Tl3Y2LaS3TeSe2 (Cm, No. 8) / r2SCAN / density: 6.081 g/cm³ / mean distance to the nearest neighbour: 2.931 Å / lattice constant a: 7.302 Å / lattice constant b: 12.69 Å / lattice constant c: 8.119 Å / β of the conventional cell: 107.8 °
Rb2O (P42/mnm) / PBEsol / density: 3.473 g/cm³ / mean distance to the nearest neighbour: 2.760 Å / lattice constant a: 6.425 Å / lattice constant c: 4.330 Å / mean distance from the Rb site to its 3 nearest neighbours: 2.784 Å [experiment: Rb2O (Fm-3m): density 4 g/cm³]
Au2Ca2AsP (Cm, No. 8) / r2SCAN / density: 7.339 g/cm³ / mean distance to the nearest neighbour: 2.680 Å / mean distance from As to its 3 nearest neighbours: 2.543 Å / mean distance from P to its 3 nearest neighbours: 2.411 Å
VZrSe4 (C2/m, No. 12) / r2SCAN+rVV10 / density: 5.488 g/cm³ / mean distance to the nearest neighbour: 2.568 Å / lattice constant a: 13.74 Å / lattice constant b: 3.616 Å / lattice constant c: 6.254 Å / β of the conventional cell: 116.9 °